Simulation summary

We ran PBEsol (partly with r2SCAN force constants) + T-matrix and Boltzmann transport on B on In's site in ZnInGaO4 (R3m) (ordered model, neutral, B relaxed off the site, like an interstitial beside a vacancy, 1e20 defects/cm³, averaged over directions) (remark: the same calculation in r2SCAN missed its lab check; the real, disordered material conducts heat much less well) and found that its lattice thermal conductivity at 300 K with defect scattering from the mass difference only is 21.5 W m-1 K-1 and its lattice thermal conductivity at 300 K with defect scattering from force-constant changes only is 15.7 W m-1 K-1.
When the point defect Al_Ga in wurtzite GaN (defect charge q = 0, n_def = 1 × 10^20 cm^-3, orientation-averaged) is calculated with PBEsol (partly with r2SCAN force constants) + T-matrix and Boltzmann transport (remark: the same calculation in r2SCAN missed its lab check), the lattice thermal conductivity κL at 300 K for a boundary mean free path of 20 nm is 17.9 W m-1 K-1, the lattice thermal conductivity κL at 300 K for a boundary mean free path of 100 nm is 43.7 W m-1 K-1 and the lattice thermal conductivity κL at 300 K for a boundary mean free path of 1000 nm is 94.0 W m-1 K-1.
When interstitial Mn in C (Fd-3m) (charge +1, no free-carrier scattering, 1e20 defects/cm³) is calculated with HSE06 (partly with r2SCAN force constants) + T-matrix and Boltzmann transport (remark: the same calculation in r2SCAN missed its lab check on dopants that give free carriers; from a small supercell, whose images affect the defect strongly), the κL (300 K, massless defect, IFC perturbation only) is 404 W m-1 K-1.
When the point defect Cuᵢ in α-Al₂O₃ (R-3c) (charge state +1, free-carrier scattering neglected, defect concentration 1 × 10²⁰ cm⁻³, directionally averaged) is calculated with HSE06 (partly with r2SCAN force constants) + T-matrix and Boltzmann transport (remark: the same calculation in r2SCAN missed its lab check on dopants that give free carriers; the defect's scattering is probably a little low), the κL (300 K, massless defect, IFC perturbation only) is 29.7 W m-1 K-1.
When Co on Al's site in zinc-blende AlAs (F-43m) (charge -1, 3 unpaired electrons, no free-carrier scattering, 1e20 defects/cm³) is calculated with HSE06 (partly with r2SCAN force constants) + T-matrix and Boltzmann transport (remark: the same calculation in r2SCAN missed its lab check on dopants that give free carriers; the defect's scattering is probably a little low; leaves out scattering by the defect's spin or reorientation), the lattice thermal conductivity κL at 300 K for a boundary mean free path of 20 nm is 8.09 W m-1 K-1, the lattice thermal conductivity κL at 300 K for a boundary mean free path of 100 nm is 19.4 W m-1 K-1 and the lattice thermal conductivity κL at 300 K for a boundary mean free path of 1000 nm is 39.3 W m-1 K-1.
We ran r2SCAN + T-matrix and Boltzmann transport on the point defect Na_C in 4H-SiC (4H polytype, hexagonal C site, charge state +3, Na relaxed off-center, resembling a vacancy-interstitial pair, free-carrier scattering neglected, directionally averaged) (remark: this method missed its lab check on dopants that give free carriers; the defect's scattering is probably a little low; rough, as it's largely extrapolated to long waves) and found that its lattice thermal conductivity (LTC) with 1 × 10^21 defects/cm^3 at T = 300 K is 48.1 W m-1 K-1.
When the point defect Siᵢ in zinc-blende InAs (charge state +2, free-carrier scattering neglected) is calculated with PBEsol (partly with r2SCAN force constants) + T-matrix and Boltzmann transport (remark: the same calculation in r2SCAN missed its lab check on dopants that give free carriers; the defect's scattering is probably a little low; the host's gap nearly or wholly closes in this functional), the lattice thermal conductivity κL (300 K, 1e17 defects/cm³) is 20.8 W m-1 K-1, the lattice thermal conductivity κL (300 K, 1e18 defects/cm³) is 20.6 W m-1 K-1, the lattice heat conductivity for 1 × 10¹⁹ defects per cubic centimeter at 300 K is 19.2 W m-1 K-1, the kph (300 K, defect conc. 1e20 cm⁻³) is 13.7 W m-1 K-1 and the lattice thermal conductivity (LTC) with 1 × 10^21 defects/cm^3 at T = 300 K is 7.19 W m-1 K-1.
We ran HSE06 (partly with r2SCAN force constants) + T-matrix and Boltzmann transport on the point defect B_N in beta-Si₃N₄ (N 2c site on the threefold axis, neutral charge state, B relaxed off-site, defect concentration 1 × 10²⁰ cm⁻³) (remark: the same calculation in r2SCAN missed its lab check; this method makes the pure crystal's conductivity far too high) and found that its 300 K lattice thermal conductivity k⊥c is 99.7 W m-1 K-1 and its κph(300 K) along c is 201 W m-1 K-1.